Calculated properties

Compound, Space group, Method, Result
LiGd2Ru, Fm-3m, r²SCAN, m(Li) 0.13 μ_B; m(Gd) 7.20 μ_B; m(Ru) -0.50 μ_B
Y3Co7Zn2, R-3m, r²SCAN, m(Zn) -0.05 μ_B
Li3Pu2Cl8, P-1, r²SCAN, m(Pu) 5.08 μ_B
Ni2Pd5, C2/c, r²SCAN, m(Ni) 1.19 μ_B